DFT results

[PBEsol] 4-atom Pt cluster on CH3-terminated Si(111), with one CH3 per top-layer Si atom, most stable structure located, not reacted with the substrate (remark: the same calculation in r2SCAN+rVV10 missed its lab check; rests on an intact structure that is metastable against reacting with the surface; the program warned about an electronic state): binding energy per atom against free atoms (positive if bound) = 3.64 eV
[rev-vdW-DF2] 5-atom In cluster on a free-standing MoS2 monolayer with 1/16 of the top-layer S atoms removed, most stable structure located, not reacted with the substrate (remark: the same calculation in r2SCAN+rVV10 missed its lab check; the flat form isn't level): binding energy per atom against free atoms (positive if bound) = 2.12 eV
[rev-vdW-DF2] a 6-atom Sn cluster on α-cristobalite SiO2(101) with 4.9 single silanols per nm², lowest form found, unreacted with the surface (remark: the same calculation in r2SCAN+rVV10 missed its lab check; the program warned about an electronic state): binding energy per atom against free atoms (positive if bound) = 2.75 eV
[PBEsol] Pt_4/NH-TiN(111) (full NH layer on the next N sites), most stable structure located, not reacted with the substrate (remark: the same calculation in r2SCAN+rVV10 missed its lab check; rests on an intact structure that is metastable against reacting with the surface; the program warned about an electronic state; an idealized termination): binding energy per atom against free atoms (positive if bound) = 4.10 eV